formula  case  theory  remark  result
gas-phase reaction Al(C2H5)2(CH3O) → Al(C2H5)2 + CH3O  -  PBE0-D3(BJ)  not checked against measurements  ΔHr(T = 298 K) 453.7 kJ mol⁻¹; ΔrS at 298 K, 1 bar 166 J/(mol K)
Rh(CH2CHCH2)3 + (CH3)3CNH2 → Rh((CH3)3CNH)(CH2CHCH2)2 + CH3CHCH2 (protonolysis, gas phase)  -  ωB97M-V//ωB97X-D3(BJ)  this method missed its lab check on transition metals' reaction enthalpies  ΔHr(T = 298 K) 84.2 kJ mol⁻¹; reaction Gibbs free energy (T = 100 °C, p = 1 bar) 79.7 kJ mol⁻¹; reaction Gibbs free energy (T = 200 °C, p = 1 bar) 79.3 kJ mol⁻¹; reaction Gibbs free energy (T = 300 °C, p = 1 bar) 79.1 kJ mol⁻¹; reaction Gibbs free energy (T = 400 °C, p = 1 bar) 79.1 kJ mol⁻¹
gas-phase ligand exchange Si(CH3)3(N(CH3)2) + AlCl3 → SiCl(CH3)3 + Al(N(CH3)2)Cl2  -  PBE0-D3(BJ)//ωB97X-D3(BJ)  not checked against measurements  ΔHr(T = 298 K) -7.1 kJ mol⁻¹
gas-phase reaction Zr(NMe2)3(OtBu) → Zr(NMe2)3(OH) + Me2C=CH2  -  PBE0-D3(BJ)  not checked against measurements  298 K reaction enthalpy 79.8 kJ mol⁻¹; molar reaction entropy Δ_rS_m at 298 K and 1 bar 205 J/(mol K)
gas-phase reaction W(NEt2)6 → WH(NEt2)5 + EtN=CHMe  -  ωB97M-V//PBE0-D3(BJ)  not checked against measurements  298 K reaction enthalpy 84.3 kJ mol⁻¹; ΔGr at 298 K and 1 bar 13 kJ mol⁻¹; ΔGr at 500 K and 1 bar -36 kJ mol⁻¹; ΔGr at 700 K and 1 bar -84 kJ mol⁻¹
ligand redistribution In(CH3)3(g) + Zn(C2H5)2(g) → In(C2H5)(CH3)2(g) + Zn(C2H5)(CH3)(g)  -  r2SCAN-D4//ωB97X-D3(BJ)  not checked against measurements  ΔHr(T = 298 K) -4.6 kJ mol⁻¹
the gas-phase ligand exchange MoCl5 + AlH(CH3)2 → MoHCl4 + Al(CH3)2Cl  -  PW6B95-D3(BJ)//ωB97X-D3(BJ)  not checked against measurements  ΔHr(T = 298 K) -111.7 kJ mol⁻¹
ligand redistribution SiH2I2(g) + SiH2Cl2(g) → SiHClI2(g) + SiH3Cl(g)  -  CCSD(T)//ωB97X-D3(BJ)  not checked against measurements  ΔHr(T = 298 K) 5.8 kJ mol⁻¹
the gas-phase reaction GaH2(tBu) → GaH + isobutane  -  ωB97M(2)//PBE0-D3(BJ)  not checked against measurements  298 K reaction enthalpy 34.4 kJ mol⁻¹
the gas-phase reaction WBr6 + SiH4 → WHBr5 + SiH3Br  -  ωB97M-V//PBE0-D3(BJ)  not checked against measurements  298 K reaction enthalpy -42.4 kJ mol⁻¹; ΔGr at 298 K and 1 bar -59 kJ mol⁻¹; ΔGr at 500 K and 1 bar -71 kJ mol⁻¹; ΔGr at 700 K and 1 bar -83 kJ mol⁻¹
gas-phase reaction Ge(nPr)Cl3 → GeHCl3 + propene  -  PBE0-D3(BJ)  not checked against measurements  298 K reaction enthalpy 143.0 kJ mol⁻¹; molar reaction entropy Δ_rS_m at 298 K and 1 bar 165 J/(mol K)
gas-phase reaction HfEt(OMe)3 → HfH(OMe)3 + C2H4  -  PBE0-D3(BJ)  not checked against measurements  298 K reaction enthalpy 129.7 kJ mol⁻¹; molar reaction entropy Δ_rS_m at 298 K and 1 bar 141 J/(mol K)
the gas-phase abstraction Rh(Me-amd)(CO)2 + OH → Rh(CH3NC(CH3)NCH2)(CO)2 + H2O  Me-amd: N,N'-dimethylacetamidinate  PW6B95-D3(BJ)//ωB97X-D3(BJ)  the same calculation in ωB97M-V missed its lab check on transition metals' reaction enthalpies  ΔHr(T = 298 K) -137.1 kJ mol⁻¹
gas-phase abstraction Ru(dmbd)(CO)3 + NH2 → Ru(CH3C(CH2)C(CH2)CH2)(CO)3 + NH3  dmbd: 2,3-dimethylbutadiene  PW6B95-D3(BJ)//ωB97X-D3(BJ)  the same calculation in ωB97M-V missed its lab check on transition metals' reaction enthalpies  ΔHr(T = 298 K) -61.9 kJ mol⁻¹
the gas-phase reaction Al(N(CH3)2)2Cp → Al(CH3NCH2)Cp + HN(CH3)2  -  RPBE//PBE0-D3(BJ)  not checked against measurements  ΔHr(T = 298 K) 178.0 kJ mol⁻¹
the gas-phase reaction Ru(CH2CHCHCH2)(CO)3 → Ru(CO)3 + CH2CHCHCH2  -  PBE0-D3(BJ)  not checked against measurements  ΔHr(T = 298 K) 271.8 kJ mol⁻¹; ΔrS at 298 K, 1 bar 204 J/(mol K)
gas-phase oxidative addition Mo(CH2CHCH2)Cp(CO) + H2 → MoH2(CH2CHCH2)Cp(CO)  -  PW6B95-D3(BJ)//ωB97X-D3(BJ)  the same calculation in ωB97M-V missed its lab check on transition metals' reaction enthalpies  ΔHr(T = 298 K) -85.3 kJ mol⁻¹
abstraction BCl3(g) + CH3(g) → BCl2(g) + CH3Cl(g)  -  PW6B95-D3(BJ)//ωB97X-D3(BJ)  -  ΔHr(T = 298 K) 139.2 kJ mol⁻¹
the gas-phase protolysis MoOF4 + CH3OH → MoO(CH3O)F3 + HF  -  r2SCAN-D4//ωB97X-D3(BJ)  the same calculation in ωB97M-V missed its lab check on transition metals' reaction enthalpies  ΔHr(T = 298 K) -6.3 kJ mol⁻¹
the gas-phase reaction Ge2H6 + H2O → GeH3(OH) + GeH4  -  ωB97M-V//PBE0-D3(BJ)  not checked against measurements  298 K reaction enthalpy 11.4 kJ mol⁻¹; ΔGr at 298 K and 1 bar 11 kJ mol⁻¹; ΔGr at 500 K and 1 bar 11 kJ mol⁻¹; ΔGr at 700 K and 1 bar 11 kJ mol⁻¹
ligand redistribution NbCl5(g) + Al(CH3)3(g) → Nb(CH3)Cl4(g) + Al(CH3)2Cl(g)  -  ωB97M-V//ωB97X-D3(BJ)  not checked against measurements  ΔHr(T = 298 K) -59.6 kJ mol⁻¹; reaction Gibbs free energy (T = 100 °C, p = 1 bar) -66.3 kJ mol⁻¹; reaction Gibbs free energy (T = 200 °C, p = 1 bar) -68.2 kJ mol⁻¹; reaction Gibbs free energy (T = 300 °C, p = 1 bar) -70.1 kJ mol⁻¹; reaction Gibbs free energy (T = 400 °C, p = 1 bar) -72.0 kJ mol⁻¹
gas-phase reaction SnCl3(OtBu) → SnCl3(OH) + Me2C=CH2  -  ωB97M(2)//PBE0-D3(BJ)  not checked against measurements  298 K reaction enthalpy 71.3 kJ mol⁻¹
the gas-phase reaction Hf(NHtBu)4 → Hf(NH2)(NHtBu)3 + Me2C=CH2  -  ωB97M-V//PBE0-D3(BJ)  not checked against measurements  298 K reaction enthalpy 67.8 kJ mol⁻¹; ΔGr at 298 K and 1 bar 5 kJ mol⁻¹; ΔGr at 500 K and 1 bar -41 kJ mol⁻¹; ΔGr at 700 K and 1 bar -87 kJ mol⁻¹
the gas-phase reaction GaMe2(NHtBu) → GaMe2(NH2) + Me2C=CH2  -  r2SCAN-D4//PBE0-D3(BJ)  not checked against measurements  298 K reaction enthalpy 59.3 kJ mol⁻¹
gas-phase reaction SiI(CH3)3 → SiI(CH3)2 + CH3  -  r2SCAN-D4//PBE0-D3(BJ)  not checked against measurements  ΔHr(T = 298 K) 349.3 kJ mol⁻¹
insertion RhCl(CO)2(g) + SiH2(g) → Rh(SiH2Cl)(CO)2(g)  -  PW6B95-D3(BJ)//ωB97X-D3(BJ)  the same calculation in ωB97M-V missed its lab check on transition metals' reaction enthalpies; the bond is only partly broken in the product  ΔHr(T = 298 K) -310.0 kJ mol⁻¹
gas-phase reaction In(NiPr2)3 → In(NHiPr)(NiPr2)2 + propene  -  PBE0-D3(BJ)  not checked against measurements  298 K reaction enthalpy 65.2 kJ mol⁻¹; molar reaction entropy Δ_rS_m at 298 K and 1 bar 199 J/(mol K)
formation of WH(OH)(CO)5 from W(CO)5 and H2O by gas-phase oxidative addition  -  PW6B95-D3(BJ)//ωB97X-D3(BJ)  the same calculation in ωB97M-V missed its lab check on transition metals' reaction enthalpies  ΔHr(T = 298 K) -6.4 kJ mol⁻¹
ligand redistribution MoO2I2(g) + Al(CH3)2Cl(g) → MoO2ClI(g) + Al(CH3)2I(g)  -  PW6B95-D3(BJ)//ωB97X-D3(BJ)  not checked against measurements  ΔHr(T = 298 K) 16.4 kJ mol⁻¹
the gas-phase reaction Mo(OiPr)6 + H2O → Mo(OH)(OiPr)5 + iPrOH  -  ωB97M-V//PBE0-D3(BJ)  not checked against measurements  298 K reaction enthalpy 18.4 kJ mol⁻¹; ΔGr at 298 K and 1 bar 6 kJ mol⁻¹; ΔGr at 500 K and 1 bar -4 kJ mol⁻¹; ΔGr at 700 K and 1 bar -15 kJ mol⁻¹
gas-phase reaction Si2H6 → SiH4 + SiH2  -  optB88-vdW//PBE0-D3(BJ)  the same calculation in ωB97M-V missed its lab check  ΔHr(T = 298 K) 221.3 kJ mol⁻¹
the gas-phase reaction MoF6 + SiH(NH2)3 → MoHF5 + SiF(NH2)3  second reactant: a molecular model of a hydride on nitride; surface modeled: silicon nitride  ωB97M-V//ωB97X-D3(BJ)  not checked against measurements  ΔHr(T = 298 K) -56.7 kJ mol⁻¹; reaction Gibbs free energy (T = 100 °C, p = 1 bar) -64.9 kJ mol⁻¹; reaction Gibbs free energy (T = 200 °C, p = 1 bar) -67.0 kJ mol⁻¹; reaction Gibbs free energy (T = 300 °C, p = 1 bar) -69.1 kJ mol⁻¹; reaction Gibbs free energy (T = 400 °C, p = 1 bar) -71.2 kJ mol⁻¹